DFT results

ZnPr2BaS5 (space group I4/mcm, #140)
functional: HSE06
remark: 4f levels left out
calculated Eg: 2.09 eV